* substitutional Mg on Al sites at the Σ3 (111)[1-10] STGB in CsCl-structured NiAl, segregant areal density 7.04 nm^-2: r2SCAN min. Mg-Ni interatomic distance, d_min 2.66 Å, min. Mg-Al interatomic distance, d_min 2.99 Å, net atomic charge of the Mg solute from Bader analysis 1.60 e, expansion normal to the boundary relative to the clean boundary 0.22 Å